Compound & System & Theory & Remark & Result \\
\hline
fcc Ir(111) / ≈10 Å melt-quenched a-Ti2ON / fcc Ir(111) & lowest total energy of 3 small trial structures, bottom layer first, close-packed directions parallel, both leads aligned with one another & r2SCAN meta-GGA & a learned potential made the glass & Q_Bader/A of the lower Ir -6.1 e/nm²; Bader charge per area on the Ti2ON (positive = electron deficit) 12.2 e/nm²; electrons lost per unit area by the upper Ir (Bader analysis, negative if gained) -6.1 e/nm² \\
fcc Ir(111) / 4 atomic planes of fcc Rh(111) / fcc Ir(111) junction & in bottom-up order, at most 0.8% strain, no twist between close-packed rows, electrodes mutually aligned & r2SCAN meta-GGA & an idealized interface & Q_Bader/A of the lower Ir -0.5 e/nm²; Bader charge transfer per unit area, Rh (positive when the Rh donates electrons) 1.1 e/nm²; electrons lost per unit area by the upper Ir (Bader analysis, negative if gained) -0.5 e/nm² \\
the fcc Ir(111) / 4 atomic planes of fcc Al(111) / fcc Ir(111) junction & listed from the bottom up, strained by up to 2.5%, close-packed rows parallel, the two leads twinned & r2SCAN meta-GGA & an idealized interface; a layer is distorted or partly rebuilt & Q_Bader/A of the lower Ir -18.7 e/nm²; Bader charge transfer per unit area, Al (positive when the Al donates electrons) 37.4 e/nm²; electrons lost per unit area by the upper Ir (Bader analysis, negative if gained) -18.7 e/nm² \\